Calculated properties

Substitutional Te on the S site (site 2 of 2) in a sheet of HfS2Br2 (site fraction 1/12) was studied in LAK (remark: doubtful: it includes the strain energy of another functional's geometry), where its substitution energy equals 1.07 eV.